Simulation summary

K2NiF4-type Sr₂CrO₄ / SCAN / N(E) within ~0.2 eV of EF: 0.406 states/eV per atom / electron spin polarization in an energy window around EF: 100 % / max. atomic spin moment ms: 1.967 μB
tetragonal IrCu (P4/mmm) / DFT-PBE / N(E) within ~0.2 eV of EF: 1.553 states/eV per atom / average electron speed at the Fermi level: 3.398 10⁵ m/s
hexagonal MoReTe₄ (P6̄m2), pressurized to 1 GPa / rev-vdW-DF2 / N(E) within ~0.2 eV of EF: 0.616 states/eV per atom / electron spin polarization in an energy window around EF: 15.13 %
orthorhombic GeSi₃C₄ (Pmm2), pressurized to 4 GPa / rev-vdW-DF2 / N(E) within ~0.2 eV of EF: 0.182 states/eV per atom
InVP2Cl2 (P-6m2) / vdW-DF-cx / N(E) within ~0.2 eV of EF: 0.732 states/eV per atom
tetragonal TaMoCo₆ (P4/mmm) / TPSS / N(E) within ~0.2 eV of EF: 0.684 states/eV per atom / electron spin polarization in an energy window around EF: 3.77 % / max. atomic spin moment ms: 0.460 μB
orthorhombic HfZr₂TiN₄ (Pmm2), -0.75% uniaxial deformation along [100] / PW91 / N(E) within ~0.2 eV of EF: 0.374 states/eV per atom
trigonal Al₂Ru (P3̄m1) / DFT-r2SCAN / N(E) within ~0.2 eV of EF: 0.516 states/eV per atom / average electron speed at the Fermi level: 5.846 10⁵ m/s
monoclinic GeSiCSn (Cm) / AM05 / N(E) within ~0.2 eV of EF: 0.305 states/eV per atom
trigonal GeSn₂ (P3̄m1), pressurized to 4.5 GPa / DFT-PBEsol / N(E) within ~0.2 eV of EF: 0.088 states/eV per atom
tetragonal SrIn₂Ag (P4/mmm), -1.5% uniaxial deformation along [100] / DFT-PBEsol / N(E) within ~0.2 eV of EF: 0.350 states/eV per atom / average electron speed at the Fermi level: 7.131 10⁵ m/s / axial stress under uniaxial loading (tensile positive): -0.851 GPa
B2 cobalt monoaluminide (Pm3̄m), pressurized to 10 GPa / DFT-r2SCAN / N(E) within ~0.2 eV of EF: 0.314 states/eV per atom / temperature of fusion (T_fus): 2765 K; vs experiment: CoAl (Pm-3m) at ambient pressure: melting point = 1648 °C